DFT results

| compound | symmetry | system | theory | remark | energy of substitution [eV] |
|---|---|---|---|---|---|
| CoCrTi2 | Fm-3m, #225 | substitutional Zr on the Ti site, 1 out of 16 | DFT (PBEsol) | - | 0.7 |
| Al2NiO4 | I41/amd, #141 | substitutional Cu on the Al site, 1 out of 8 | DFT (PBEsol) | - | 6.1 |
| Zn7S4Se3 | R3 | P substituting for Se, 1 in 6 | HSE06 hybrid DFT | - | 2.8 |
| AlCuV2 | P4/mmm, #123 | substitutional Ag on the Cu site, 1 out of 8 | BEEF-vdW | - | 0.9 |
| tetragonal Si2Y | - | substitutional Pt on the Si site, 1 out of 20 | PET-OMAD-S (machine-learned potential) | - | -2.8 |
| Cd5Se7Zn2 | Cm, #8 | substitutional As on the Se site (site 1 of 7), 1 out of 21 | DFT-LDA | doubtful: it includes the strain energy of another functional's geometry | 1.8 |
| CdHg3Te4 | Amm2, #38 | substitutional Bi on the Hg site (site 1 of 2), 1 out of 12 | DFT (PBEsol) | - | 1.1 |
| Br2ClHK4 | P2/m, #10 | substitutional S on the Cl site, 1 out of 4 | r2SCAN+D4 | - | 3.4 |